Computed values

Q: What does PET-OMat-S (machine-learned potential) give for Sn<sub>2</sub>BiAsSe<sub>2</sub>S<sub>3</sub> (Cm)?
A: The wavenumber of the lowest-lying optical phonon at the Brillouin zone centre (negative if imaginary) is -46.11 cm-1.

Task: estimate the PBEsol result for Pb<sub>7</sub>S<sub>5</sub>Se<sub>2</sub> (C2/m).
Answer: wavenumber of the lowest-lying optical phonon at the Brillouin zone centre (negative if imaginary) 36.75 cm-1

Task: estimate the LDA result for PdNiCuSn (Pmmm) (+1.2% shear strain between [001] and [010]).
Answer: wavenumber of the lowest-lying optical phonon at the Brillouin zone centre (negative if imaginary) 115.9 cm-1

Q: What does PET-MAD-S 1.6 (machine-learned potential) give for Ag<sub>2</sub>PdO<sub>2</sub> (Immm) (-2% biaxial strain parallel to (010))?
A: The wavenumber of the lowest-lying optical phonon at the Brillouin zone centre (negative if imaginary) is 32.04 cm-1.